compound  system  theory  remark  result
H_i near the Al2O3/InP(001) interface with In termination  4.4 Å into the amorphous Al2O3 from interface 1, the upper cation-terminated (001) face of InP against Al2O3, bonded to 1 O at charge +1, bonded to 2 Al at charge -1  HISS  one site in one model; one charge is only metastable; its depth differs with its charge; the same calculation in HSE06 missed its lab check  transition level above valence band of InP (+1/0) 4.61 eV; transition level above valence band of InP (+1/-1) 2.73 eV
H_i near the HfO2/InP(001) interface with In termination  1.3 Å into the InP from interface 2, the lower cation-terminated (001) face of InP against HfO2, bonded to 1 O at charge +1, bonded to 1 Hf + 1 In at charge -1  TASK  one site in one model; a metastable level in HSE06; its depth differs with its charge; the same calculation in HSE06 missed its lab check  transition level above valence band of InP (0/-1) 0.61 eV